First-principles data

DD-RSH-CAM gives O on the Sb site (O<sub>Sb</sub>) in ordered AlSb<sub>0.5</sub>As<sub>0.5</sub> (space group #115) (chemically ordered alloy) (remark: this method missed its lab check) a q<sub>max</sub> (stable charge states) of 1 e and a lowest stable net charge of -1 e. TASK on r2SCAN geometries predicts that In2O3 (Ia-3) with Nb on 1.56% of the In sites (4.8×10²⁰ cm⁻³) (periodic array of neutral dopants, site beside 6 O, at the undoped r2SCAN lattice, site symmetry 2, no spin-orbit coupling) (remark: the same calculation in HSE06 missed its lab check) has a m*<sub>opt</sub> (electrons) of 0.412 mₑ and an ω<sub>p</sub> (unscreened) of 1.79 eV. RPBE//rev-vdW-DF2 gives CH<sub>3</sub>CHOH/Ir(111) precovered with hfac at a density of 1.9 nm⁻² (1.61 nm² cell, hfac: hexafluoroacetylacetonate) (remark: the same calculation in rev-vdW-DF2 missed its lab check on clean surfaces) a ΔE<sub>form</sub> with CH<sub>4</sub>, H<sub>2</sub>O and H<sub>2</sub> gases as the energy reference of 3.01 eV. DD-r2SCAN predicts that a vacancy of Te next to a vacancy of Zn in ZnTe (space group F-43m) (in its lowest form at each charge) (remark: not checked against measurements) has a (0/2−) charge transition level above the VBM of 1.67 eV, a d(E<sub>T</sub> − E<sub>V</sub>)/dp, 0/-2 level of -110 meV/GPa and a pressure coefficient of the depth of the (0/-2) charge transition level below the conduction band edge of 216 meV/GPa. optB88-vdW//rev-vdW-DF2 gives the reaction ZrI4(g) + 4 SiH4(g) → ZrSi2(s) + 2 SiI2(g) + 8 H2(g) (remark: this method missed its lab check, putting depositions too far uphill) a ZPE-uncorrected reaction energy (electronic energies only) of 2.96 eV, a reaction free energy at 200 °C with each gas at 1 bar of -0.09 eV, a reaction free energy at 300 °C with each gas at 1 bar of -0.66 eV and a reaction free energy at 400 °C with each gas at 1 bar of -1.25 eV. HSE06 on r2SCAN geometries gives an O atom (bonded to 1 In, 1 Ga and 1 Zn; 3.50 Å from the defect) at an O vacancy holding two H (charge +2; as one H on metal and a hydroxyl; the missing O was bonded to 2 In and 2 Zn; nearest metals Zn at 1.9 Å, In at 2.2 Å, In at 2.5 Å, Zn at 2.6 Å and Ga at 3.3 Å) in amorphous 1:1:2 indium-gallium-zinc oxide (remark: such values missed their lab check; a learned potential made the glass) a C_Q(¹⁷O) of 5.59 MHz. r2SCAN+rVV10 gives a wurtzite Al<sub>0.67</sub>Sc<sub>0.33</sub>N(0001) film sandwiched between two Pt(111) electrodes under short-circuit boundary conditions (8 cation planes thick, ordered alloy with zigzag chains of the rarer cation, fcc Pt strained to fit the film, abrupt single-domain model, with Ta in place of the metal of the electrode's first plane at its top interface, at the top electrode) (remark: this method missed its lab check; an electrode reconstructed; includes any change in the interface's bonding) an electron barrier with polarization pointing away from the electrode minus that with it pointing toward the electrode of -1.02 eV and an eff. screening length of -0.040 Å. HSE06 hybrid DFT predicts that the Ru interstitial (Ru<sub>i</sub>) in α-aluminum oxide (charge 0, spin 1, about S6 symmetry, nucleus: Ru with 2 Al at 2.20 Å and 6 O at 2.22 Å, part of the defect and with the most spin) (remark: the ground state is unsure) has a spin density integrated over the atom's Voronoi cell of 1.605 electrons, a local s-channel spin population (PAW-sphere projection) of 0.001 electrons, a net p-electron spin within the atom's projector augmented-wave sphere of -0.002 electrons and a d contribution to the site's PAW-sphere spin magnetisation of 1.590 electrons.